DFT results

Formula & Space group & System & Functional & Remark & Result \\
\hline
ordered In$_{0.5}$Ga$_{0.5}$O & R-3m, No. 166 & (11-20)-oriented surface, 6.0 Å thick film & DFT-HSE06 & - & ionization potential 4.46 eV \\
ordered MgSe$_{0.5}$Te$_{0.5}$ & R-3m, No. 166 & (11-20)-oriented surface, 8.0 Å thick film & SCAN & doubtful: it includes the strain energy of another functional's geometry & E$_{surf}$ 0.55 J/m2 \\
SnGe$_3$SeTe$_3$ & R3m, No. 160 & - & sX-LDA & - & theoretical largest eigenvalue gap in the neighborhood of the Fermi level 0.451 eV; theoretical energy separation between the highest filled and lowest empty states 0.451 eV \\
AuPtLaSi$_2$ & P4/nmm, No. 129 & (1 0 0)-oriented surface, 12.9 Å thick film & HISS+SOC & - & workfunction 4.22 eV \\
Ca$_8$Sr$_4$Ba & C2/m, No. 12 & (0 0 1)-oriented surface, 16.4 Å thick film & DFT-PBEsol & - & E$_{surf}$ 0.51 J/m2 \\
ScSbSe$_2$Te & Cm, No. 8 & freestanding sheet, 2 monolayers & HSE06+D3(BJ) & - & theoretical smallest direct gap 0.858 eV \\
Cu$_5$Ge & C2/m, No. 12 & (1 0 0)-oriented surface, 15.3 Å thick film & DFT-r2SCAN & - & E$_{surf}$ 1.51 J/m2 \\
Y3ScO6 & R-3 & Ta substituting for Sc (site 2 of 2), 1 in 4 & DFT-r2SCAN & - & cell spin magnetic moment 2 Bohr magnetons; maximum site-projected spin moment 1.228 Bohr magnetons \\